Computed values

crystal, case, method, remark, result
clean (111) surface of copper, "reaction Ru(acac)2(CO)2 → C12H13O6Ru* + H* (by C-H scission; Ru(acac)2(CO)2 = bis(acetylacetonato)dicarbonylruthenium), 1.48 nm² of surface per supercell", r²SCAN+rVV10, this method missed its lab check on barriers; the adsorbed molecule has a nearly broken bond, activation energy E_a referenced to the adsorbed state 1.65 eV
amorphous InGaZnO4 with 6.9 OH per 100 Å² of surface, "reaction O-H* + Ru(PhEt)(Et-chd) → O-Ru(Et-chd)(PhEt·H)* (Ru(PhEt)(Et-chd) = (1-ethyl-1,4-cyclohexadiene)(ethylbenzene)ruthenium), 1.16 nm² of surface per supercell", optB88-vdW//r²SCAN+rVV10, r2SCAN+rVV10 missed its lab check on barriers; a higher saddle may lie on the way; a lower path may exist; an unconfirmed saddle; crowded by its periodic images; one patch of a glass that a learned potential made; the slab has a lower form, activation energy E_a referenced to the adsorbed state 1.25 eV; ΔE_TS (vs. separated reactants) -0.15 eV
TiN(111) with a full monolayer of O at the next-layer N lattice sites and 1/3 ML H bonded to O, "reaction C5H13O3Si* + H2 → C5H14O3Si + H* at a full inhibitor layer of trimethoxy(propyl)silane (bound by Si(nPr)(OMe)3 + H* → SiC5H13O2* + CH4O; 1.8 per nm²), 1.62 nm² of surface per supercell", RPBE//r²SCAN+rVV10, r2SCAN+rVV10 missed its lab check on layers' densities and losses, "activation energy E_a referenced to the adsorbed state 2.42 eV; ΔE_TS (vs. separated reactants) 2.54 eV; ΔE_rxn (separated reactants → adsorbed products) 0.56 eV; overall reaction energy, separated reactants to separated products 0.26 eV; desorption energy of the gaseous by-product -0.30 eV"
Si0.5Ge0.5(100)-(2×1):H (1 H per dimer atom), "reaction Ge-H* + MoO2Cl2 → Ge-MoO2Cl* + HCl, 1.22 nm² of surface per supercell", HSE06-D3(BJ)//r²SCAN+rVV10, r2SCAN+rVV10 missed its lab check on barriers; one random arrangement of the alloy, activation energy E_a referenced to the adsorbed state 1.10 eV; ΔE_TS (vs. separated reactants) 0.43 eV